Calculated properties

formula	symmetry	system	functional	remark	max. long-lived d moment (PM state) [Bohr magnetons]	largest instantaneous d-shell moment m_inst [Bohr magnetons]
HfWTi2O8	P-4m2	N substituting for O (next to 1 Ti and 2 W), 6.25% N	PBEsol+DMFT	doubtful: the cells may differ in a second way, such as a distortion that only some of them made, so their differences needn't come from the stated change	0.023	1.247